Computed values

Compound & Space group & Case & Theory & Remark & Average high-frequency dielectric constant & Mean long-wavelength refractive index \\
\hline
Ba1 F1 Sb1 Sr1 & P4/nmm, no. 129 & - & EV93 & doubtful & 6.454 & 2.541 \\
LiScPb2O6 & R3 & - & DFT (LDA) & doubtful & 5.992 & 2.448 \\
CsRb2InBr3Cl & Pm & -1.6% biaxial strain in the (001) plane & DFT-r2SCAN & - & 2.862 & 1.692 \\
As1 Be1 K2 P1 Rb2 & R3m, no. 160 & uniaxially strained by -3% along [11$\bar{2}$0] & DFT-PBEsol & doubtful & 4.614 & 2.148 \\
Pb3CdTe4 & C2/m & - & DFT-PBEsol & doubtful & 27.99 & 5.290 \\
As1 Ca1 In1 O1 & P6$_{3}$mc, no. 186 & - & DFT (LDA) & doubtful & 9.614 & 3.101 \\
Cd2 Mg1 Te4 Zn1 & Cm, no. 8 & +1.5% equibiaxial strain in (010) & DFT-PBEsol & doubtful & 8.048 & 2.837 \\
Ag1 S2 Sc1 & P$\bar{3}$m1, no. 164 & - & DFT-PBEsol & doubtful & 12.17 & 3.489 \\